First-principles data

Task: estimate the r2SCAN result for ScIr2CuB2 (space group Cmmm).
Answer: density 11.52 g/cm^3, mean distance to the closest neighbouring atom 2.293 Å, unit-cell parameter a 5.384 Å, unit cell dimension b 8.604 Å, lattice constant c 3.202 Å and average Cu-site bond length (4 nearest neighbors) 2.180 Å

Q: What does r2SCAN give for VTiGe (space group I4/mmm)?
A: The density is 6.338 g/cm^3, the mean distance to the closest neighbouring atom is 2.581 Å, the unit-cell parameter a is 3.592 Å, the lattice constant c is 13.93 Å and the closest interatomic contact involving vanadium is 2.540 Å.